DFT results

gas-phase DEA of Mo(CO)(NH3) to CO + Mo(NH3)⁻, the anion being a loosely bound complex of its pieces / B2GP-PLYP-D3(BJ)//ωB97X-D3(BJ) (remark: not checked against measurements) / 0 K thermochemical threshold energy: 0.84 eV